DFT results

cubic Ba2NiTeO6 (Fm-3m) | r2SCAN+U | quadrupole coupling size (Ni): 0.472 MHz | highest NQR line (Ni): 0.236 MHz | field gradient Vzz (Te): 0.136 ×10²¹ V/m² | field gradient's asymmetry (Te): 0.00 | field gradient Vzz (O): 13.5 ×10²¹ V/m² | field gradient's asymmetry (O): 0.00